Sr2GaSbP in P21/m, (100) surface, 7.0 Å film
functional: DFT-PBEsol
N(E) within ~0.2 eV of EF: 0.299 states/eV per atom

(100) Cu5Ge surface in Cmmm, 7.3 Å film
functional: HISS
N(E) within ~0.2 eV of EF: 0.240 states/eV per atom

(11-20) HgSnBi2 surface in R-3m, 4.4 Å film
functional: DFT-PBEsol
N(E) within ~0.2 eV of EF: 0.174 states/eV per atom

(010) SnSi3CGe3 surface in Amm2, 12.3 Å film
functional: DFT-PBEsol
N(E) within ~0.2 eV of EF: 0.295 states/eV per atom

(11-20) NiCu4Al2 surface in R3m, 5.3 Å film
functional: r2SCAN+rVV10
N(E) within ~0.2 eV of EF: 0.476 states/eV per atom

NiCu in P63/mmc, (10-10) surface, 4.3 Å film
functional: DFT-r2SCAN
N(E) within ~0.2 eV of EF: 0.852 states/eV per atom
spin polarization ratio near the Fermi energy: -60.50 %
maximum atom-resolved spin moment: 0.749 μ_B

NiSn in P6/mmm, (10-11) surface, 5.2 Å film
functional: r2SCAN+rVV10
N(E) within ~0.2 eV of EF: 0.533 states/eV per atom

AuBi2As, (11-20) slab, about 10 Å thick (on the ordered crystal's own axes), with Ag for the outermost Au
functional: vdW-DF3-opt1
N(E) within ~0.2 eV of EF: 0.440 states/eV per atom

(001) SbVO4 surface in P2_1/c, 7.7 Å film
functional: WC
remark: not the ground state
N(E) within ~0.2 eV of EF: 0.325 states/eV per atom
spin polarization ratio near the Fermi energy: 87.85 %
maximum atom-resolved spin moment: 1.228 μ_B

(100) FePt8 surface in I4/mmm, 8.3 Å film
functional: DFT-r2SCAN
N(E) within ~0.2 eV of EF: 0.975 states/eV per atom
spin polarization ratio near the Fermi energy: -17.26 %
maximum atom-resolved spin moment: 3.569 μ_B

RhPt2, (001) slab, about 12 Å thick, with Ni for the outermost Pt
functional: DFT-PBEsol
N(E) within ~0.2 eV of EF: 1.840 states/eV per atom
spin polarization ratio near the Fermi energy: -7.07 %
maximum atom-resolved spin moment: 0.734 μ_B

(110) Ta3Mo3C4 surface in P4mm, 8.8 Å film
functional: SG4
N(E) within ~0.2 eV of EF: 0.490 states/eV per atom

Co5Ni in P-62m, (10-10) surface, 11.1 Å film
functional: r2SCAN+rVV10
N(E) within ~0.2 eV of EF: 0.789 states/eV per atom
spin polarization ratio near the Fermi energy: -62.53 %
maximum atom-resolved spin moment: 2.119 μ_B

ScNi2B2C in I4/mmm, (100) surface, 8.4 Å film
functional: DFT-r2SCAN
N(E) within ~0.2 eV of EF: 0.561 states/eV per atom

(100) YRhBi2 surface in P4/nmm, 4.5 Å film
functional: DFT-PBEsol
N(E) within ~0.2 eV of EF: 0.313 states/eV per atom

(100) Ca2Sc2Sb2P surface in I4/mmm, 7.2 Å film
functional: DFT-HSE06
N(E) within ~0.2 eV of EF: 0.355 states/eV per atom